Crystal & System & Method & Remark & Result \\
\hline
hydroxylated (0001) surface of wurtzite-type ZnO, bearing 5.6 bridging OH groups per square nanometre & reaction O-H* + ZnMe2 → O-ZnMe* + CH4 (first ligand exchange), 1.08 nm² simulation cell & ωB97M-V//r2SCAN+rVV10 & r2SCAN+rVV10 missed its lab check on barriers; a higher saddle may lie on the way; the polar slab has an unscreened field; the saddle covers only a later part of the step; the saddle covers only part of the step & ΔE‡_rev (adsorbed products) 1.02 eV \\
gallium phosphide & Si atom occupying a Ga lattice site paired with a Si atom occupying a Ga lattice site, charge +1, spin 1/2, about C2v symmetry, nucleus: Ga with 4 P at 2.36 to 2.37 Å, 6.69 Å from the atom with the most spin, mean of 2 alike & DD-PBE0 on HSE06 geometries & - & atomic spin population (Voronoi partitioning) 0.001 electrons \\
Cu at the Σ5 (310)[001] symmetric tilt grain boundary in bcc W & substituting for W, 3.15 solute atoms per nm² & PBEsol+SOC + Landauer transport & the same calculation in r2SCAN missed its lab check on pure metals' clean boundaries; may not be converged & excess specific resistance relative to the clean boundary 0.33 fΩ m²; resistance-area product 1.57 fΩ m²; average reflection probability R 55.8 %; ballistic Landauer conductance per unit area 0.3563 ×10¹⁵ S/m² \\
the reaction CHCHCHCC* → CCHCHCC* + H* on Ir(100) & - & rev-vdW-DF2 & not checked against measurements & reaction energy with each species adsorbed separately 0.22 eV \\